Computed values

Formula	System	Functional	Remark	Harmonic vibrational frequency [1/cm]
Si(100)-(2×1), with one H on each dimer atom	band of the rock of CH3 bonded to C (mixed with the C-C stretch of CH3 bonded to C; the higher in wavenumber of 2 such; one mode per cell) at the reacting site after the step Si-H* + Hf(NEtMe)4 → Si-NEtMe* + HfH(NEtMe)3, 1.2 nm² cell	r2SCAN+rVV10	the product may have lower forms	1076